{"formula": "ZnTbRbTe3", "sg": "Cmcm, #63", "xc": "r2SCAN+rVV10", "specific isochoric heat capacity c_v at T = 298 K [kJ/(kg K)]": 0.211}